Computed values

formula; system; functional; remark; result
the reaction MoO2Br2* + Zn* → MoO2Br* + ZnBr* on Mo(110); -; rev-vdW-DF2; "this method missed its lab check; only an estimate, as no saddle converged"; activation energy relative to the separately adsorbed reactants 1.38 eV
amorphous SiO2 surface with an OH density of 4.1 nm⁻²; "MoO2Cl2 adsorbed on a full inhibitor layer of 1,3-dimethylimidazol-2-ylidene (bound by IMe + H* → C5H9N2*; 0.7 per nm²), 1.45 nm² cell, gas at 10 Pa"; transition-state theory on HSE06-D3(BJ)//r2SCAN+rVV10; "not checked against measurements; one patch of a glass that a learned potential made; the slab has a lower form; with estimated vibrations"; log10 of the equilibrium fractional coverage by the intact molecule at 400 °C, ignoring reactions -1.8
the gas-phase dissociation CF3Br⁺ → CF3 + Br⁺; -; ωB97M-V//ωB97X-D3(BJ); "not checked against measurements; a structure keeps a stray imaginary mode"; 0 K dissociation energy 3.46 eV
bilayer of α-In2Se3-type Ga2Se3 (fourfold side up) on α-In2Se3-type Ga2Se3 (fourfold side down) in AbBcA BcAaB stacking; sites lettered from the bottom, anions in capitals; rev-vdW-DF2; not checked against measurements; "VBM relative to the vacuum level above -5.046 eV; E_CBM − E_vac (top side) -4.347 eV"
the reaction BH2OC(CH3)(CHC(CH3)(O))* → acac* + BH2* on Rh(111); acac: acetylacetonate; harmonic transition-state theory on RPBE//rev-vdW-DF2; -; "log10 of the site-normalized backward rate constant in s⁻¹ at unit coverages, 300 °C 7.2; base-10 logarithm of the reactive sticking coefficient at 300 °C -12.9"
clean 2×1-reconstructed Si(001) surface with one Ge atom at the nearest like surface site to which the reaction site is not bonded; reaction SiH2Cl2(g) → SiHCl2* + H* (dissociative adsorption) at the two atoms of one dimer (bare Si and bare Si), 2.36 nm² cell; RPBE//r2SCAN+rVV10; not checked against measurements; "E_ads before reaction (negative = bound) 0.16 eV; overall reaction energy, from the separated reactants to the product -1.62 eV"
Zr(NMe2)4 adsorbed on bare Si(100), with buckled dimers (p(2×2)); coverage 0.85 per nm², intact; ωB97M-V//r2SCAN+rVV10; the same calculation in r2SCAN+rVV10 missed its lab check; E_ads (negative for stable adsorption) -4.76 eV
a-InGaZnO (In:Ga:Zn = 1:2:1); "O atom (of a hydroxyl; neighbours Ga at 2.07 Å (which has 5 O), In at 2.23 Å (6 O), In at 2.25 Å (5 O); H at 0.978 Å; 0.98 Å from the defect) at interstitial H (charge +1; as a hydroxyl; nearest metals Ga at 2.5 Å, In at 2.7 Å, Zn at 2.7 Å, In at 2.9 Å and Ga at 2.9 Å)"; HSE06 ΔSCF on r2SCAN geometries; "a learned potential made the glass; without the cell's charged background, about 0.2 eV higher per unit of positive charge"; O 1s core-level shift (CLS) from the mean O binding energy in the pristine film 1.28 eV
gaseous TaH2⁻; triplet, anion of: tantalum dihydride; B2GP-PLYP-D3(BJ)//ωB97X-D3(BJ); "a ground state's spin is unsure; spin-contaminated"; ΔE_elec (quintet − triplet) 0.08 eV
transition state of the gas-phase protolysis InCp + HCOOH → In(HCOO) + CpH; singlet path; ωB97X-D3(BJ); -; "magnitude of the imaginary vibrational frequency 1446 cm^-1; total Hirshfeld charge of the reactant 1 fragment 0.19 e"
gaseous CdBr2; name: cadmium dibromide; binary-encounter-Bethe (BEB) theory on Hartree-Fock orbitals with an ωB97M-V threshold; not checked against measurements; "peak electron-impact total ionization cross section (TICS) 11.9 Å²; electron energy at the ionization cross section maximum 66 eV"
W(110)/a-Al2O3/W(110) stack with 6.2 extra O atoms per nm²; "W atom (bonded to 2 O at 2.15 to 2.18 Å and 9 W at 2.63 to 3.14 Å; in the electrode's outer plane) in a stack"; r2SCAN; "one small model of the interface; the stack has a lower, rebuilt form"; W Bader charge (ground state) 0.56 e
gaseous Ta(NH2)4; name: tetraamidotantalum; binary-encounter-Bethe (BEB) theory on Hartree-Fock orbitals with an ωB97M-V threshold; "not checked against measurements; Hartree-Fock's electronic state may differ from DFT's"; "⟨σ_ion v⟩ for Maxwellian electrons at kT_e = 2 eV 1.3e-15 m³/s; ⟨σ_ion v⟩ for Maxwellian electrons at kT_e = 3 eV 6e-15 m³/s; ⟨σ_ion v⟩ for Maxwellian electrons at kT_e = 5 eV 2.8e-14 m³/s; ⟨σ_ion v⟩ for Maxwellian electrons at kT_e = 10 eV 1.2e-13 m³/s"
one H2 molecule on free-standing monolayer h-BN with a four-atom hole (one N and its three neighbours) whose 6 rim atoms are replaced by O; -; HSE06-D3(BJ) on r2SCAN+rVV10 geometries; r2SCAN+rVV10 missed its lab check on the few such cases measured; physical adsorption energy (negative = energetically favorable) -0.078 eV
BH2OC(CH3)(CHC(CH3)(O)) on Ir(211); -; detailed balance with unit sticking on RPBE//rev-vdW-DF2; "the same calculation in rev-vdW-DF2 missed its lab check on binding energies; a bond is so stretched that an adsorbate may be little more than its pieces; some starts fell apart, so it may be short-lived"; "log10 of the desorption rate constant in s⁻¹ at 200 °C 6.0; log10 of the desorption rate constant in s⁻¹ at 300 °C 8.2; log10 of the desorption rate constant in s⁻¹ at 400 °C 9.6"
unsupported defect-free hexagonal BL SiO2 carrying a single helium atom; at the transition state for passing through; r2SCAN+rVV10; -; "maximum guest harmonic frequency in the rigid-sheet approximation 274 cm^-1; ω_harm of the guest (2nd highest mode, fixed sheet) 253 cm^-1; frozen-sheet imaginary wave number ν̃‡ along the reaction coordinate 115 cm^-1"